Crystal & System & Theory & Remark & Result \\
\hline
clean molybdenum (110) surface & reaction Mo(NtBu)2(NMe2)2 → Mo(NtBu)2(NMe2)* + NMe2* (Mo(NtBu)2(NMe2)2 = bis(tert-butylimido)bis(dimethylamido)molybdenum) at a full inhibitor layer of trimethoxy(propyl)silane (bound by Si(nPr)(OMe)3 → SiC5H13O2* + CH2O* + ½ H2; 2.0 per nm²), supercell area of 1.54 nm² & optB88-vdW//r2SCAN+rVV10 & not checked against measurements; a product has no bond to the surface, and might desorb; the inhibitors move aside, over an unknown barrier & ΔE$_r$ for forming the adsorbed products from the non-interacting reactants 0.53 eV \\
clean tungsten (110) surface & MoCl5 adsorbed on a full inhibitor layer of 1-hexene (bound by BuCHCH2 → C6H11* + ½ H2; 3.4 per nm²), supercell area of 1.48 nm² & transition-state theory on rev-vdW-DF2//r2SCAN+rVV10 & not checked against measurements; it binds more strongly between the inhibitors; the adsorbed precursor is ionized, so this holds only at about one per cell; with estimated vibrations & Arrhenius parameter E$_a$ of molecular desorption at 400 °C 1.72 eV; log10 of the molecular desorption rate constant in s⁻¹ at 250 °C 0.2; log10 of the molecular desorption rate constant in s⁻¹ at 400 °C 4.0; log10 of the molecular desorption rate constant in s⁻¹ at 550 °C 6.3 \\
freestanding ZrO$_2$ membrane with (110) faces and 6 cation layers, derived from the tetragonal P42/nmc polymorph & clean surfaces, biaxial strain ε = -3%, indices of the 3.6 × 3.6 × 5.2 Å bulk cell & r2SCAN on r2SCAN+rVV10 geometries & not checked against measurements & energy of the corresponding bulk at the same strain with respect to unstrained monoclinic (P21/c) bulk 186.2 meV per cation \\
Ni(dmap)2 adsorbed on Ni-terminated δ-Ni2Si(100) (axes b < a < c) precovered with 5.1 I per nm² & 1.57 nm² cell, dmap: 1-dimethylamino-2-propoxide & rev-vdW-DF2 & - & net atoms-in-molecules (AIM) charge of the adsorbate 0.35 e; adsorbate-induced work function change -1.15 eV; largest harmonic frequency of the adsorbed species 3058 cm⁻¹ \\
low quartz (silicon(IV) oxide) & Al dopant on a Si site (Al$_\text{Si}$), M$_{tot}$ = 1 μ_B at q = 0, M$_{tot}$ = 0 μ_B at q = -1 & DD-r2SCAN & such values missed their lab check & photoluminescence linewidth at 0 K for recombination of a conduction-band electron with the defect in charge state 0 0.79 eV \\
(01-12) GaF$_3$ at the fivefold site & reaction Ga(CH3)3* → Ga vacancy + Ga(CH3)3(g) at a top Ga atom (originally bonded to 5 F), cell area 2.01 nm² & rev-vdW-DF2//r2SCAN+rVV10 & not checked against measurements; a state may be metastable & ΔE$_{des}$ of the etch product 1.73 eV \\
bare Ru(0001) compared with AlN(0001) (0.75 ML NH$_2$ and 0.25 ML NH$_3$ on the top-layer Al sites) & initial uptake of bis(ethylcyclopentadienyl)ruthenium after the inhibitor aniline (100 Pa; a layer with a one-molecule gap in each cell wherever it stays), precursor partial pressure 10 Pa & transition-state theory on optB88-vdW//r2SCAN+rVV10 (no better than guessing on published processes) & r2SCAN+rVV10 missed its lab check on sticking probabilities; first steps on ideal surfaces, not a film's selectivity; this approach missed its lab check on selectivity; uptake on AlN may be too low; uptake on Ru(0001) may be too high & log10 of the uptake rate ratio of Ru(0001) to AlN at 150 °C 32.4; log10 of the uptake rate ratio of Ru(0001) to AlN at 250 °C 27.1; log10 of the uptake rate ratio of Ru(0001) to AlN at 350 °C 23.4 \\
gaseous GeMeF⁻ & doublet, anion of: fluoro(methyl)germanium & ωB97X-D3(BJ) & - & net atomic charge of germanium in the Hirshfeld scheme -0.31 e; Hirshfeld charge of the methyl ligand -0.31 e; net atomic charge of fluorine in the Hirshfeld scheme -0.38 e; Hirshfeld N$_α$ − N$_β$ for the Ge atom 0.86; Hirshfeld spin population of the methyl group 0.09; Hirshfeld N$_α$ − N$_β$ for the F atom 0.05 \\